Compound & Space group & System & Functional & Result \\
\hline
Al2GaScP4 & P4/mmm & - & SevenNet-0 (machine-learned potential) & volume per atom 17.2 Å³/atom \\
Cu3Pt & Pm-3m & (111) surface, film thickness 4.3 Å & DFT-PBE & average nearest-neighbor distance 2.574 Å; vertical distance between the film's topmost and bottommost nuclei 2.179 Å; separation of the closest pair of atoms 2.568 Å \\